Sb(BO3)(TeO3) (space group P31c), wavelength: 1064 / crystal optics for second-harmonic generation (r²SCAN+rVV10's bands, shifted to HSE06's gap) / walk-off angle ρ for the best phase-matched direction at 1064 nm 2.8 degrees / birefringence value (Δn) at λ = 1064 nm 0.084 / short-wavelength phase-matching limit of the SHG output 364 nm